Calculated properties

Formula & Theory & Result \\
\hline
H$_{2}$N-Si-NH-Si(NH)-F dimer configuration (ε = +0.5%) & PBE & strain and crowding energy 0.74 eV per dimer; ionisation energy 4.24 eV \\
HS-Si-Si(NH)-CH$_{3}$ dimer configuration at ε = +2% & PBE & strain and crowding energy 1.01 eV per dimer; ionisation energy 4.25 eV \\
dimerized surface of H$_{2}$N–Si–Si–Cl units strained by +1.5% & PBE & strain and crowding energy 0.03 eV per dimer; ionisation energy 4.64 eV \\
surface of Si–CH$_{2}$–Si dimers terminated by H (left) and OH (right), strained by +2 percent & PBE & strain and crowding energy -0.01 eV per dimer; ionisation energy 4.74 eV \\
H–Si–O–Si(NH)–H dimers & PBE & strain and crowding energy 1.03 eV per dimer \\
Si–O–Si dimer with both Si dangling bonds capped by F under an applied strain of +1% & PBE & strain and crowding energy -0.10 eV per dimer; ionisation energy 6.30 eV \\
Si–O–Si(CH$_{2}$)(NH) dimer capped with hydrogen on the left and OCH$_{3}$ on the right & PBE & strain and crowding energy 2.05 eV per dimer; ionisation energy 3.96 eV \\
Si(NH)–O–Si dimer capped with NC on the left and H on the right (+1.5% strain) & PBE & strain and crowding energy 0.98 eV per dimer \\
H$_{2}$N–Si(μ-O)Si(NH)–OH dimer subjected to +0.5% strain & PBE & strain and crowding energy 0.50 eV per dimer; ionisation energy 3.87 eV \\
surface with H$_{3}$C–Si(NH)–Si–H dimers under +2% strain & PBE & strain and crowding energy 1.14 eV per dimer; ionisation energy 3.74 eV \\
H3CO–Si–Si(O)–H dimers at +1.5% strain & PBE & strain and crowding energy 1.11 eV per dimer \\
HO–Si–Si(O)–Cl dimers at +0.5% strain & PBE & strain and crowding energy 0.95 eV per dimer; ionisation energy 5.07 eV \\
H$_{2}$N–Si–O–Si–CH$_{3}$ surface dimer & PBE & strain and crowding energy 0.30 eV per dimer; ionisation energy 3.89 eV \\
surface with H$_{2}$N–Si(O)–Si–H dimers under −0.5% strain & PBE & strain and crowding energy 0.83 eV per dimer; ionisation energy 3.98 eV \\
surface with H-Si-S-Si-OH dimer units & PBE & strain and crowding energy 0.08 eV per dimer; ionisation energy 4.77 eV \\
Cl–Si(O)(O)–Si–Cl dimers at −0.5% strain & PBE & strain and crowding energy 0.98 eV per dimer; ionisation energy 5.59 eV \\
HO–Si–NH–Si(O)–OCH3 dimers at −2% strain & PBE & strain and crowding energy 0.57 eV per dimer; ionisation energy 3.52 eV \\
NC–Si–Si–NH2 dimers at +1% strain & PBE & strain and crowding energy -0.05 eV per dimer; ionisation energy 5.79 eV \\
NC-Si-NH-Si(O)-F dimer configuration (ε = −1%) & PBE & strain and crowding energy 0.93 eV per dimer; ionisation energy 6.73 eV \\
HS–Si(O)–Si–OH surface dimer & PBE & strain and crowding energy 0.90 eV per dimer; ionisation energy 4.86 eV \\
+0.5%-strained, S-bridged dimer structure H$_{3}$C–Si–S–Si–OCH$_{3}$ & PBE & strain and crowding energy 0.93 eV per dimer; ionisation energy 4.00 eV \\
F–Si(O)–CH2–Si–OH dimers & PBE & strain and crowding energy 0.82 eV per dimer; ionisation energy 5.53 eV \\
HO–Si–O–Si(O)(O)–NH2 dimers at +0.5% strain & PBE & strain and crowding energy -0.15 eV per dimer; ionisation energy 3.89 eV \\
surface of Si–NH–Si dimers terminated by H (left) and OH (right), strained by −1 percent & PBE & strain and crowding energy 0.00 eV per dimer; ionisation energy 3.89 eV \\
H3CO–Si(O)(O)–Si–H dimers at +1.5% strain & PBE & strain and crowding energy 0.65 eV per dimer; ionisation energy 4.12 eV \\
+2%-strained surface of NC–Si–O–Si–H dimers & PBE & strain and crowding energy 0.23 eV per dimer; ionisation energy 6.66 eV \\
F-Si(O)(O)-O-Si(CH$_{2}$)-CH$_{3}$ surface dimer strained by +1% & PBE & strain and crowding energy 1.47 eV per dimer; ionisation energy 4.62 eV \\
H3C–Si–O–Si(O)(O)–NH2 dimers at +0.5% strain & PBE & strain and crowding energy 0.50 eV per dimer; ionisation energy 3.89 eV \\
H–Si(O)(O)–S–Si–OH dimers at +0.5% strain & PBE & strain and crowding energy 0.72 eV per dimer; ionisation energy 4.78 eV \\
dimer H-Si-NH-Si(O)-F (strain = −1%) & PBE & strain and crowding energy 0.65 eV per dimer; ionisation energy 4.82 eV \\
dimerized surface with F–Si–O–Si(CH$_{2}$)(O)–NH$_{2}$ units, strained by +0.1 percent & PBE & strain and crowding energy 1.18 eV per dimer; ionisation energy 4.23 eV \\
surface of HS–Si–O–Si(NH)–NH$_{2}$ dimers & PBE & strain and crowding energy 0.77 eV per dimer \\